Task: estimate the r2SCAN result for beta-Ge3N4 [P63/m] (+2.4% (0001) biaxial strain).
Answer: mean electron effective mass 0.22 electron masses

Task: estimate the PBEsol result for PbPt2Co2Ge [P-6m2].
Answer: density of states within about 0.2 eV of the Fermi level 0.914 states/eV per atom, spin polarisation near the Fermi level -52.21 % and largest spin moment on one atom 1.441 μB

Q: What does MACE-MPA-0 (machine-learned potential) give for Al2CuRh [P4/mmm]?
A: The formation energy is -0.66 eV per atom.

Q: What does r2SCAN give for Ti6CN5 [C2/m]?
A: The shortest distance from N to its first shell of neighbours is 2.112 Å and the longest distance from N to its first shell of neighbours is 2.177 Å.

Task: estimate the r2SCAN result for SnSi5C6 [Cm].
Answer: mean electron effective mass 0.37 electron masses

Task: estimate the PBE+D3 result for GaCaLiAs2 [P3m1] (-1.2% (0001) biaxial strain).
Answer: volume 20.7 Å³ per atom

Task: estimate the PBEsol result for SnGeSiN4 [Pm] (-1.2% (100) biaxial strain).
Answer: calculated band gap 1.67 eV

Q: What does PBEsol give for LuSbAs [C2] (-1.5% uniaxial strain parallel to [010])?
A: The volume is 22.8 Å³ per atom.

Q: What does PBE give for AgAu3Pd4 [C2/m]?
A: The density of states within about 0.2 eV of the Fermi level is 0.608 states/eV per atom.

Q: What does PET-MAD-S 1.6 (machine-learned potential) give for ordered Sc0.25In0.25Al0.5N [P2/m] (remark: without LO-TO splitting)?
A: The highest zone-center phonon frequency is 709 cm⁻¹.

Q: What does PBEsol give for CoMnSe [F-43m]?
A: The formation energy is -0.07 eV per atom.

Task: estimate the PET-OMat-S (machine-learned potential) result for Ga4As3 [R-3m].
Answer: lowest optical phonon at the zone centre (negative if imaginary) 26.86 cm⁻¹

Task: estimate the PBEsol result for CaCdGeP2 [P63mc].
Answer: volume 22.7 Å³ per atom

Q: What does LDA give for Mg2CaSb2 [P-3m1] (+2.4% (10-10) biaxial strain, out-of-plane dimension fixed)?
A: The energy relative to the unstrained cell is 10.19 meV/atom and the mean in-plane stress, positive in tension is 2.390 GPa.

Task: estimate the PBEsol result for ZnNiLa [P-62m] (remark: doubtful: it includes the strain energy of another functional's geometry).
Answer: formation energy -0.34 eV per atom

Task: estimate the r2SCAN result for Na2VF6 [C2/m] (remark: doubtful: it includes the strain energy of another functional's geometry).
Answer: energy relative to the P-3m1 structure -29.94 meV/atom

Task: estimate the r2SCAN result for CrHfC [Pnma].
Answer: density of states within about 0.4 eV of the Fermi level 0.697 states/eV per atom

Q: What does LDA give for SnC2O6 [C222]?
A: The density is 4.414 g/cm³, the mean distance to the nearest neighbour is 1.438 Å, the lattice constant a is 4.128 Å, the lattice constant b is 8.475 Å, the lattice constant c is 5.134 Å and the mean distance from the C site to its 4 nearest neighbours is 1.379 Å.

Task: estimate the HSE06 result for InAgSi2O6 [I-42m].
Answer: calculated band gap 1.83 eV

Q: What does PET-OMat-S (machine-learned potential) give for Pb7S4Se3 [R-3m] (R-3m configuration, 14% heteroatomic pairs)?
A: The volume is 28.3 Å³ per atom.

Task: estimate the rSCAN result for SnAgAl3 [Cm] (at 10 GPa).
Answer: density of states within about 0.2 eV of the Fermi level 0.337 states/eV per atom

Task: estimate the PBEsol result for Al7Ni [C2/m] (-2.25% (001) biaxial strain, out-of-plane dimension fixed).
Answer: energy relative to the unstrained cell 11.74 meV/atom and mean in-plane stress, positive in tension -6.021 GPa

Q: What does PBEsol give for c-BN (-2.4% uniaxial strain parallel to [110])?
A: The mean electronic relative permittivity is 4.623.
When unstrained BN (cubic, F-43m) is measured, the electronic permittivity is 4.5 (300 K).

Task: estimate the PBEsol result for CuAu2AgSn4 [P2/m].
Answer: density 10.07 g/cm³, mean distance to the nearest neighbour 2.729 Å, lattice constant a 5.417 Å, lattice constant b 4.273 Å, lattice constant c 7.407 Å and β of the conventional cell 90.35 °